Computed values

r2SCAN+SOC run on tetragonal intermetallic CuInSn(101) surface (No. 131), 10.9 Å thick (remark: doubtful: it includes the strain energy of another functional's geometry) finished: surface energy per unit area = 0.63 J/m2
r2SCAN+SOC run on VW5Mo6 (Immm), (001) surface, 6.6 Å film finished: WF = 4.81 eV
DFT (r2SCAN) run on TaFeRhZn (F-43m), (110) surface, 4.2 Å film finished: DOS near EF (about ±0.2 eV) = 0.701 states/eV per atom, degree of spin polarisation around EF = -45.89 %, highest spin moment of any atom = 2.541 μ_B
DFT (LDA) run on SnAsSe3 (R3m), sheet, 2 layers (remark: doubtful) finished: WF = 5.08 eV
PET-OMat-S (machine-learned potential) run on orthorhombic barium titanium cobalt oxide (Ba4TiCoO8) (No. 65) finished: GH = 50.45 GPa, Young's modulus (Voigt–Reuss–Hill average) = 127.0 GPa, maximum phonon frequency at Γ (simulation cell) = 603.3 cm-1, ν_VRH = 0.258, aggregate compressional wave velocity VP = 5.063 km s⁻¹, transverse wave speed cT in a polycrystalline solid = 2.890 km s⁻¹
WC run on LaNiAs2 (P4/nmm) finished: DOS near EF (about ±0.2 eV) = 0.731 states/eV per atom
rVV10 run on trigonal IrSF (No. 156) finished: directional harmonic mean hole mass ⟨1/mh*⟩⁻¹ = 0.949 m₀, GH = 35.00 GPa, Young's modulus (Voigt–Reuss–Hill average) = 88.43 GPa, C11 = 198.1 GPa, C12 = 59.98 GPa
hybrid DFT (HSE06) run on TiAl (R-3m), (10-11) surface, 10.0 Å film (remark: doubtful: it includes the strain energy of another functional's geometry) finished: surface energy per unit area = 1.58 J/m2
PET-OMat-S (machine-learned potential) run on rhombohedral strontium hafnium phosphide (SrHfP2) (No. 160), substitutional Sb on the P site (6-fold site), 1/14 substitution finished: substitution energy = 1.41 eV
hybrid DFT (HSE06) run on tetragonal Sr2CuGe2O7 (No. 113) finished: calculated band-gap energy = 3.51 eV
hybrid DFT (HSE06) run on trigonal intermetallic Y3RhPd2Sn3 (No. 157), substitutional Ge on the Sn site, 1/9 substitution finished: DOS near EF (about ±0.4 eV) = 0.259 states/eV per atom
DFT (LDA) run on tetragonal intermetallic MgZr2Rh(110) surface (No. 99), 9.1 Å thick finished: WF = 4.07 eV
HLE17 run on NbPtS4 (P2/m) finished: DOS near EF (about ±0.4 eV) = 0.524 states/eV per atom
DFT (r2SCAN) run on tetragonal intermetallic Ti3Pd5 (No. 123), substitutional Ta on the Ti site (next to 9 Pd and 5 Ti), 1/12 substitution finished: substitution energy = 0.90 eV
DFT-PBEsol run on orthorhombic zirconium zinc nitride (Zr3ZnN) (No. 63), (110) surface, 9.5 Å thick finished: surface energy per unit area = 2.23 J/m2
DFT (r2SCAN) run on rhombohedral intermetallic Ag4Cu3Al (No. 160), substitutional In on the Ag site (site 1 of 4), 1/16 substitution finished: DOS near EF (about ±0.4 eV) = 0.271 states/eV per atom